Calculated properties

The band of the antisymmetric N-C stretch of CH3 bonded to N (mixed with the rock of CH3 bonded to N; one mode per cell) at the reacting site before the step O-H* + (O)2Hf(C5H5)(NMe2)* → (O)3Hf(C5H5)* + HNMe2 (earlier: HfCp(NMe2)3 binds at O-H and loses NMe2 as HNMe2, then the grafted group loses NMe2 as HNMe2 to another O-H) on OH-terminated amorphous SiO2 (4.1 OH nm⁻²) (cell area 1.5 nm²) was studied in PBEsol (remark: one small patch, and a learned potential made the glass), where its mean length of the stretching bonds equals 1.449 Å.